Calculated properties

crystal, symmetry, system, theory, remark, result
titanium silicocarbide, "P63/mmc, #194", "vacancy-mediated Si self-diffusion, host-atom diffusion", PBEsol on r2SCAN geometries, the same calculation in r2SCAN missed its lab check; diffusion in real samples may be far faster, "diffusion activation energy at the equilibrium vacancy concentration, bulk Si reference 3.24 eV"
ruthenium monoaluminide, "Pm-3m, #221", "vacancy-assisted Pd migration, substitutional on the Ru site, paired with a Ru vacancy, chemical potentials limited by the elemental phases or spontaneous vacancy formation, competing compounds neglected", optB86b-vdW on r2SCAN geometries, the same calculation in r2SCAN missed its lab check; diffusion in real samples may be far faster, activation energy for diffusion including vacancy formation in the ruthenium-rich limit 3.84 eV; activation energy for diffusion including vacancy formation in the aluminum-rich limit 2.59 eV
ditantalum carbide, "P-3m1, #164", "vacancy-assisted Ag migration, substitutional on the Ta site, paired with a Ta vacancy, chemical potentials limited by the elemental phases or spontaneous vacancy formation, competing compounds neglected", RPBE on r2SCAN geometries, the same calculation in r2SCAN missed its lab check; diffusion in real samples may be far faster, activation energy for diffusion including vacancy formation in the tantalum-rich limit 7.45 eV; activation energy for diffusion including vacancy formation in the carbon-rich limit 6.46 eV
ruthenium metal, "P63/mmc, #194", "vacancy-assisted Ti migration, on the Ru sublattice, in a pair with one Ru vacancy", RPBE on r2SCAN geometries, the same calculation in r2SCAN missed its lab check on differences between solutes, activation energy of diffusion with equilibrium vacancies 4.66 eV; diffusion activation energy at constant vacancy concentration 2.01 eV
iridium, "Fm-3m, #225", "vacancy-assisted Na migration, on the Ir sublattice, in a pair with one Ir vacancy", PBEsol on r2SCAN geometries, the same calculation in r2SCAN missed its lab check on differences between solutes, activation energy of diffusion with equilibrium vacancies 4.46 eV; diffusion activation energy at constant vacancy concentration 2.62 eV
titanium trialuminide, "I4/mmm, #139", "vacancy-assisted Li migration, substitutional on the Al site, paired with an Al vacancy, chemical potentials limited by the elemental phases or spontaneous vacancy formation, competing compounds neglected", optB86b-vdW on r2SCAN geometries, the same calculation in r2SCAN missed its lab check; an upper bound; diffusion in real samples may be far faster, activation energy for diffusion including vacancy formation in the titanium-rich limit 2.66 eV; activation energy for diffusion including vacancy formation in the aluminum-rich limit 3.20 eV
molybdenum monocarbide, "P-6m2, #187", "vacancy-mediated Mo self-diffusion, self-diffusion, element-rich limits from the pure elements or the onset of spontaneous vacancy formation, other compounds neglected", r²SCAN, this method missed its lab check; diffusion in real samples may be far faster, activation energy for diffusion including vacancy formation in the molybdenum-rich limit 9.09 eV; activation energy for diffusion including vacancy formation in the carbon-rich limit 8.66 eV
metallic rhodium, "Fm-3m, #225", "vacancy-assisted Mo migration, on the Rh sublattice, in a pair with one Rh vacancy", r²SCAN, "this method missed its lab check on differences between solutes; a lower, disordered structure isn't counted", activation energy of diffusion with equilibrium vacancies 3.94 eV; diffusion activation energy at constant vacancy concentration 2.10 eV
Os, P63/mmc, "W migration by the vacancy mechanism, on Os's site, paired with a vacancy of Os", PBEsol on r2SCAN geometries, the same calculation in r2SCAN missed its lab check on differences between solutes, activation energy of diffusion with equilibrium vacancies 6.74 eV; diffusion activation energy at constant vacancy concentration 3.26 eV
AlTi2C, "P63/mmc, #194", "vacancy-assisted Ru migration, on the Al sublattice, in a pair with one Al vacancy", optB86b-vdW on r2SCAN geometries, the same calculation in r2SCAN missed its lab check; a lower path may be missing; diffusion in real samples may be far faster, "diffusion activation energy at the equilibrium vacancy concentration, bulk Al reference 3.55 eV"
titanium disilicide, "Fddd, #70", "vacancy-mediated Si self-diffusion, host-atom diffusion, axes with c > b > a, element-rich limits at μ_i = μ_i(pure element) or where a vacancy formation energy reaches zero, other compounds neglected", r²SCAN, this method missed its lab check; diffusion in real samples may be far faster, activation energy for diffusion including vacancy formation in the titanium-rich limit 2.08 eV; activation energy for diffusion including vacancy formation in the silicon-rich limit 2.87 eV
tantalum mononitride, "P-6m2, #187", "vacancy-assisted Co migration, substitutional on the N site, paired with a N vacancy, chemical potentials limited by the elemental phases or spontaneous vacancy formation, competing compounds neglected", r²SCAN, this method missed its lab check; a lower path may be missing; diffusion in real samples may be far faster, activation energy for diffusion including vacancy formation in the tantalum-rich limit 4.81 eV; activation energy for diffusion including vacancy formation in the nitrogen-rich limit 7.46 eV
nickel monoaluminide, "Pm-3m, #221", "vacancy-assisted Ge migration, substitutional on the Ni site, paired with a Ni vacancy, chemical potentials limited by the elemental phases or spontaneous vacancy formation, competing compounds neglected", RPBE on r2SCAN geometries, the same calculation in r2SCAN missed its lab check; an upper bound; diffusion in real samples may be far faster, activation energy for diffusion including vacancy formation in the nickel-rich limit 3.34 eV; activation energy for diffusion including vacancy formation in the aluminum-rich limit 2.30 eV
TiB2, P6/mmm, "Ni migration by the vacancy mechanism, on Ti's site, paired with a vacancy of Ti, rich limits set by the pure elements or spontaneous vacancies, ignoring other compounds", PBEsol on r2SCAN geometries, the same calculation in r2SCAN missed its lab check; may not be converged with the cell's size; an upper bound; diffusion in real samples may be far faster, activation energy for diffusion including vacancy formation in the titanium-rich limit 10.42 eV; activation energy for diffusion including vacancy formation in the boron-rich limit 7.03 eV
tantalum disilicide, "P6222, #180", "vacancy-assisted Pt migration, substitutional on the Si site, paired with a Si vacancy, chemical potentials limited by the elemental phases or spontaneous vacancy formation, competing compounds neglected", PBEsol on r2SCAN geometries, the same calculation in r2SCAN missed its lab check; diffusion in real samples may be far faster, activation energy for diffusion including vacancy formation in the tantalum-rich limit 2.37 eV; activation energy for diffusion including vacancy formation in the silicon-rich limit 3.24 eV
molybdenum, "Im-3m, #229", "vacancy-assisted W migration, on the Mo sublattice, in a pair with one Mo vacancy", PBEsol on r2SCAN geometries, the same calculation in r2SCAN missed its lab check on differences between solutes, activation energy of diffusion with equilibrium vacancies 4.45 eV; diffusion activation energy at constant vacancy concentration 1.47 eV